Q: What does r2SCANh give for NaTl(IO3)2 (R3)?
A: The volume is 17 Å³/atom.

Q: What does r2SCAN+rVV10 give for HgIF (R3m)?
A: The volume is 26 Å³/atom.

Task: estimate the r2SCAN meta-GGA result for Mg2AuIn (F-43m).
Answer: volume 19 Å³/atom

Q: What does r2SCAN meta-GGA give for Ca2MgN2 (I4/mmm)?
A: The volume is 17 Å³/atom.

Q: What does r2SCAN+rVV10 give for BaAuSi (P6_3/mmc)?
A: The volume is 27 Å³/atom.

Task: estimate the r2SCAN meta-GGA result for Hf2TaAgCd (I4mm).
Answer: volume 20 Å³/atom

Q: What does r2SCAN meta-GGA give for Si3P2 (C2/m)?
A: The volume is 22 Å³/atom.

Task: estimate the r2SCAN+rVV10 result for Ag2GaS2Cl (Cmc21).
Answer: volume 22 Å³/atom

Q: What does r2SCAN+rVV10 give for K2P2S6 (Immm)?
A: The volume is 25 Å³/atom.

Q: What does r2SCAN meta-GGA give for LuAgBi2 (P4/nmm)?
A: The volume is 26 Å³/atom.

Q: What does r2SCAN meta-GGA give for RaPd2P2 (P4/mmm)?
A: The volume is 22 Å³/atom.

Q: What does r2SCAN+rVV10 give for KCuS (P6_3/mmc)?
A: The volume is 21 Å³/atom.

Task: estimate the HSE06 hybrid DFT result for Li2GaAlO4 (P2/m).
Answer: volume 8 Å³/atom

Task: estimate the r2SCAN meta-GGA result for Ni3Sn-type Ti3In.
Answer: volume 18 Å³/atom

Task: estimate the r2SCAN meta-GGA result for BeP (I4/mmm).
Answer: volume 15 Å³/atom

Q: What does r2SCAN meta-GGA give for ScTiN2 (P4/mmm)?
A: The volume is 10 Å³/atom.